DFT results

Q: What does r2SCAN+rVV10 give for a lone Ru adatom on the Pb-alloyed Cu(100) surface, with Pb in 25% of top-layer sites (remark: the adatom is metastable, as it's lower once it enters or rearranges the surface; the added element's arrangement is assumed)?
A: The energy change on exchange with a surface atom is -1.714 eV.